Simulation summary

Q: What does DFT-HSE06 give for the In₄PdSr (100) surface (No. 11) (13.2 Å thick layer)?
A: The D(E) averaged from about 0.2 eV below to about 0.2 eV above EF is 0.350 states/eV per atom.

Q: What does DFT-HSE06 give for Sc2IrAl (Fm-3m)?
A: The D(E) averaged from about 0.4 eV below to about 0.4 eV above EF is 0.263 states/eV per atom.

Q: What does optB88-vdW give for S incorporated on the Cl sublattice (SCl) in OsCs₂O₂Cl₄ (No. 139) (25% S-doped)?
A: The cell spin magnetic moment is 1 μ_B and the largest atomic spin magnetic moment is 0.552 μ_B.

Q: What does HISS give for CoZrHfSi₂ (No. 12)?
A: The D(E) averaged from about 0.4 eV below to about 0.4 eV above EF is 0.414 states/eV per atom.

Task: estimate the DFT-HSE06 result for Au₄HfMg₃ (No. 123) (remark: doubtful: it includes the strain energy of another functional's geometry).
Answer: ΔEf -0.55 eV per atom

Measurements on V2O4 (P21/c) find a formation enthalpy of -342 kcal/mol (298 K).
Task: estimate the DFT (LDA) result for VO₂ (No. 12) (remark: doubtful: it includes the strain energy of another functional's geometry).
Answer: ΔEf -2.65 eV per atom

Q: What does DFT-HSE06 give for the 4H-SiC (10-10) surface (5.3 Å film with H-terminated surfaces)?
A: The electron affinity χ is 1.46 eV.

Task: estimate the DFT-HSE06 result for GaAlZr₆Se₂ (No. 38).
Answer: ΔEf -0.82 eV per atom

Q: What does TM give for a substitutional Au impurity (AuSb) in A7 Sb (6.25% Au-doped)?
A: The D(E) averaged from about 0.4 eV below to about 0.4 eV above EF is 0.407 states/eV per atom.

Q: What does DFT-PBEsol give for Al incorporated on the In sublattice (AlIn) (next to 3 As and 1 P) in Ga₃In₂PAs₄ (No. 8) (on 1 of 6 sublattice sites)?
A: The substitutional energy is -0.58 eV.

Q: What does DFT-r2SCAN give for Ba3Mg2Al7 (C2/m)?
A: The a is 10.40 Å, the length of lattice vector b is 6.003 Å and the c-axis length is 10.14 Å.

Q: What does DFT-PBEsol give for the (11-20) surface of Mg2Zn3Se2Te3 (R3m) (6.4 Å film)?
A: The specific surface energy is 0.37 J/m2.

Task: estimate the DFT-r2SCAN result for As incorporated on the Ge sublattice (AsGe) (site 1 of 4) in Ge₂Si₃C₂ (No. 160) (on 1 of 12 sublattice sites).
Answer: D(E) averaged from about 0.4 eV below to about 0.4 eV above EF 0.141 states/eV per atom

Task: estimate the DFT-HSE06 result for the Al₂Ga₂P₃As (11-20) surface (No. 156) (3.9 Å thick layer).
Answer: ionisation energy 6.30 eV

Q: What does HSE12 give for a neutral Pd-on-Y antisite defect (PdY) in AlCuPdY₃Mg₃ (No. 143) (periodic cell with 27 atoms)?
A: The D(E) averaged from about 0.4 eV below to about 0.4 eV above EF is 0.514 states/eV per atom.

Task: estimate the DFT (LDA) result for a neutral Te vacancy (next to 3 Ge) in hexagonal Ge2Bi2Te5 (P-3m1) (36-atom cell).
Answer: calculated highest occupied to lowest unoccupied eigenvalue gap 0.018 eV

Q: What does MS2 give for a two-dimensional crystal of SnBr₂ (No. 164) (4L)?
A: The ionisation energy is 6.38 eV.

Task: estimate the MS-PBEl result for In₄B₄P₂Sb₅As (No. 42).
Answer: calculated band-gap energy 0.00 eV

Q: What does DFT-PBEsol give for a neutral O vacancy (next to 2 Ti) in SrMg2Ti2O7 (Imm2) (24-atom cell)?
A: The calculated maximum gap around the Fermi energy is 1.758 eV and the calculated highest occupied to lowest unoccupied eigenvalue gap is 0.139 eV.

Q: What does PET-OMAD-S+D3(BJ) (machine-learned potential) give for HgZn4Te5 (Imm2)?
A: The ΔEf is -0.25 eV per atom.

Q: What does DFT-r2SCAN give for Si incorporated on the Ga sublattice (SiGa) (next to 1 Ga, 1 S and 2 Te) in a sheet of Ga₂TeS (on 1 of 16 sublattice sites)?
A: The a is 3.890 Å, the length of lattice vector b is 6.636 Å, the distance between the outermost atomic planes is 5.241 Å, the mean distance between the dopant and its 4 nearest neighbours is 2.441 Å and the per-atom area change ΔA/A0 is 0.725 %.

Task: estimate the DFT-r2SCAN result for the (010) surface of Au3InSbBi (P21/m) (6.1 Å film) (remark: doubtful).
Answer: D(E) averaged from about 0.2 eV below to about 0.2 eV above EF 0.342 states/eV per atom

Q: What does DFT-r2SCAN give for the AlCu₂Ba (010) surface (No. 59) (6.9 Å thick layer)?
A: The E_vac − EF is 3.45 eV.

Q: What does PBEsol+DMFT give for Sn incorporated on the Ge sublattice (SnGe) (9-fold site) in CoWGe (No. 157) (on 1 of 9 sublattice sites)?
A: The maximum dynamically screened moment of a d shell in the paramagnetic state is 0.329 μ_B and the largest instantaneous d-shell magnetic moment is 1.438 μ_B.

Q: What does DFT-HSE06 give for the (100) surface of Hf4VN4 (I4/m) (3.4 Å film) (remark: doubtful: it includes the strain energy of another functional's geometry)?
A: The specific surface energy is 1.81 J/m2.

Task: estimate the DFT-PBEsol result for the Al₃Fe₄ (001) surface (No. 139) (9.8 Å thick layer) (remark: doubtful).
Answer: spin polarization ratio near the Fermi energy -26.53 %

Q: What does DFT-r2SCAN give for InYSe₃ (No. 161) (remark: doubtful: it includes the strain energy of another functional's geometry)?
A: The ΔEf is -1.38 eV per atom.

Q: What does DFT-HSE06 give for the OsRuSrO₆ (11-20) surface (No. 149) (7.9 Å thick layer) (remark: doubtful)?
A: The largest atomic spin magnetic moment is 1.057 μ_B.

Q: What does DFT-HSE06 give for a neutral vacancy on the Cu sublattice (VCu) in Cu₆ScO₈ (No. 225) (relative to the pure elements, supercell of 30 atoms) (remark: doubtful: it includes the strain energy of another functional's geometry)?
A: The ΔEf is 1.80 eV.

Task: estimate the DFT-HSE06 result for HgZn₃BeTe₅ (No. 1).
Answer: ΔEf -0.51 eV per atom

Q: What does SCAN give for SnCu₄ (No. 125) (remark: doubtful: it includes the strain energy of another functional's geometry)?
A: The ΔEf is 0.14 eV per atom.

Q: What does rVV10 give for a neutral Se-on-S antisite defect (SeS) (site 1 of 3) in W₃TaS₃Se₅ (No. 6) (periodic cell with 24 atoms)?
A: The D(E) averaged from about 0.4 eV below to about 0.4 eV above EF is 0.323 states/eV per atom.